{"formula": "FePd6Al", "sg": "P4/mmm", "case": "neutral palladium on the aluminum site, 32-atom simulation cell, with respect to the elemental phases", "xc": "GGA-PBEsol", "E_f [eV]": 2.27}
{"formula": "ordered Si0.5Ge0.125Sn0.375", "sg": "Pmm2", "case": "cobalt-on-silicon substitution (site 3 of 3), site fraction 1/16", "xc": "GGA-PBEsol", "ΔE_sub [eV]": 0.64}